- diamond cubic Si, substitutional As next to substitutional S, charge 0, spin 1/2, about Cs symmetry, nucleus: Si with 4 Si at 2.36 to 2.37 Å, 5.88 Å from the atom with the most spin, mean of 2 alike: hybrid DFT (HSE06) (remark: the cell is far too small for this state; the isotropic part lacks core polarization) isotropic ²⁹Si hyperfine coupling a -20.3 MHz, axial ²⁹Si hyperfine coupling b (A∥ = a + 2b) -0.48 MHz
- 4H-SiC [#186], substitutional S impurity at the C site next to a substitutional vanadium impurity at the Si site, 4H polytype, charge +1, spin 1, on the quasi-cubic site of C and the quasi-cubic site of Si, about C3v symmetry, nucleus: Si with 4 C at 1.84 to 1.90 Å, 3.16 Å from the atom with the most spin, mean of 6 alike: hybrid DFT (HSE06) (remark: the isotropic part lacks core polarization) isotropic ²⁹Si hyperfine coupling a -5.82 MHz, axial ²⁹Si hyperfine coupling b (A∥ = a + 2b) -0.55 MHz